Calculated properties

Q: What does r2SCAN give for a neutral V$_{P}$ center in Al$_4$AsPSb$_2$ [#6] (32-atom cell, μ$_i$ = μ$_i$(pure element))?
A: The formation energy is 4.1 eV.

Q: What does PW91 give for a neutral V$_{Cu}$ center in CuNa$_2$S$_4$Ti [#187] (32-atom cell, μ$_i$ = μ$_i$(pure element)) (remark: doubtful: it includes the strain energy of another functional's geometry)?
A: The formation energy is 0.8 eV.

Q: What does PBE give for a neutral V$_{Mn}$ center (next to 8 Mn) in D03 trimanganese silicide (Mn-rich limit, 32-atom supercell) (remark: doubtful: the cells may be in different spin or electronic states, so their differences needn't come from the stated change)?
A: The formation energy is 2.4 eV.

Task: estimate the r2SCAN result for a neutral Ru vacancy (site 1 of 2) in ScRu2 [P63/mmc] (36-atom cell, Ru-rich) (remark: doubtful: it includes the strain energy of another functional's geometry).
Answer: formation energy 1.8 eV